Compound	Case	Functional	Remark	Common logarithm of the rate coefficient in s⁻¹ for reaction from the adsorbed state at T = 400 °C	Common logarithm of the rate coefficient in s⁻¹ for reaction from the adsorbed state at T = 600 °C	Common logarithm of the rate coefficient in s⁻¹ for reaction from the adsorbed state at T = 800 °C	Common logarithm of the rate coefficient in s⁻¹ for reaction from the adsorbed state at T = 1000 °C
clean Si(111)-2×2 with adatoms	reaction BCl3(g) → BCl2* + Cl* (dissociative adsorption; BCl2 goes to the Si rest atom and Cl to the Si adatom) at an adatom and the nearest rest atom (bare Si and bare Si), 1.54 nm² surface cell	transition-state theory on RPBE//r2SCAN+rVV10	r2SCAN+rVV10 missed its lab check on barriers	11.3	11.6	11.8	11.9